Simulation summary

PBEsol gives Fe2Co3 in R-3m (remark: not the ground state) a magnetization M of 1.70 μB per atom.